orthorhombic ordered Ta$_{0.5}$Nb$_{0.5}$As [Imm2], (100) biaxial strain, ε = +2.4%; DFT (PBEsol); strain-induced change in total energy: 15.31 meV per atom; average of the two in-plane principal stresses (tension taken as positive): 5.913 GPa